DFT-PBEsol gives In₅As₃S₃ (space group Pmm2, orthorhombic) (under biaxial strain of +3.6% in the (010) plane) a volume of 30 A^3/atom.
DFT (r2SCAN) gives In₂Ga₂Al₃As₇ (space group R3m, rhombohedral) a hole effective mass mh* harmonically averaged over directions of 0.178 m₀.
hybrid DFT (HSE06) gives SrAg2S2 (space group I41/amd) (+0.75% uniaxial strain along [100]) an electron band mass of 0.28 m₀.
DFT (r2SCAN) gives CaFePtSi2 (space group I-4m2) a crystallographic density Dx of 7.165 g/cm³, a nearest-neighbor distance averaged over all atoms of 2.507 angstrom, a lattice parameter a of 4.015 angstrom, a cell length c of 9.984 angstrom and a mean distance d_avg of the 4 nearest atoms from the Fe site of 2.358 angstrom.